Calculated properties

r²SCAN run on Al3 Pd2 in P-3m1, O at a vacancy of Pd near Pd on Al's site, replacing one 1a Al atom (remark: probably only metastable against splitting into two defects) finished: distance from the O defect atom to the nearest Pd site of the perfect lattice = 1.39 Å